DFT results

Compound, System, Functional, "min. nonbonded d(H···Ga), H in adsorbate, Ga in surface [Å]", Largest Δr(C–H) upon adsorption [Å]
CH₄/GaP(110) adsorption system with a bare substrate, "coverage 0.80 per nm², intact", r2SCAN+rVV10, 2.59, 0.008